Computed values

Crystal; Space group; Case; Functional; Specific surface energy [J/m^2]
YCoSi2; Cmcm; (001)-oriented surface, non-spin-polarized; DFT (r2SCAN); 1.6